DFT results

With DFT-r2SCAN, we obtain for an O atom (bonded to 1 In, 1 Ga and 1 Zn; 3.91 Å from the defect) at an O vacancy holding one H (charge -1; as H on metal; the missing O was bonded to 1 In, 2 Ga and 1 Zn; nearest metals Ga at 1.9 Å, Ga at 2.2 Å, In at 2.3 Å, Ga at 2.9 Å and Zn at 3.0 Å) in low-density amorphous InGaZnO₄ (4.75 g/cm³) (remark: such values missed their lab check; a learned potential made the glass; metals trap two of the electrons, and in HSE06 such forms are almost never as stable as charge +1) a ¹⁷O quadrupolar coupling constant C_Q of 6.26 MHz and an EFG asymmetry parameter η of 0.23.